[r2SCAN meta-GGA] Zr2Hf4Mg3 (P-1): V/N = 22.9 Å^3/atom
[r2SCAN meta-GGA] Al4Ir6VTa (I4/mmm), +2.4% [001] uniaxial strain, lateral dimensions fixed: lowest ω_opt(Γ) (< 0 if imaginary) = 82.18 1/cm
[DD-RSH-CAM] Sc2LaH3At6 (Cm): computed bandgap = 3.05 eV
[DFT-LDA] In2BiSbS2 (Cm): computed bandgap = 0.64 eV
[r2SCAN+D4] Hg4CdTe5 (R3m): formation energy = -0.25 eV/atom
[HSE06 hybrid DFT] PtRu2W (P4/mmm): density of states within about 0.2 eV of the Fermi energy = 0.303 states/eV per atom, average Fermi velocity = 7.129 10⁵ m/s
[HISS+SOC] TiHf3CN3 (Amm2): V/N = 11.2 Å^3/atom
[DFT-LDA] AgScTe2 (P-3m1): formation energy = -0.79 eV/atom
[r2SCAN meta-GGA] InGeTe2 (R-3m), +3% equibiaxial strain in (0001) (remark: without LO-TO splitting): top zone-centre optical mode = 138 1/cm
[r2SCAN+rVV10] SnAu2S2Se (Cmc21): V/N = 25.6 Å^3/atom
[HISS] MgRh2In (Fm-3m): lowest ω_opt(Γ) (< 0 if imaginary) = 184.9 1/cm
[HISS] Ga4InSb5 (R3m): computed bandgap = 0.69 eV
[PET-MAD-S 1.6 (machine-learned potential)] Zn3CdSe3Te (P3m1): formation energy = -0.74 eV/atom
[r2SCAN meta-GGA] pyrochlore Lu2Ti2O7 (Fd-3m), -0.5% uniaxial strain along [001] (remark: without LO-TO splitting): top zone-centre optical mode = 807 1/cm
[r2SCAN+D3(BJ)-ATM] Zn3SbI3 (Pm): average electron effective mass = 0.21 m_0
[EAM (force field)] AlAg4 (Immm): V/N = 16.9 Å^3/atom